fluorine interstitial near the heterointerface of an amorphous HfO2 film on amorphous In3GaZn2O8, amorphous HfO2 layer, 0.6 Å away from interface 2, bonded to 1 hafnium atom(s) when the charge is +1 and 2 when it is -1 by DFT-r2SCAN (remark: one site in one model; includes a wider rearrangement of the stack; involves a charge at which the stack's own anions bond to each other; not converged with the cell's size; the same calculation in HSE06 missed its lab check) -> transition level above valence band of amorphous In3GaZn2O8 (+1/-1) 0.40 eV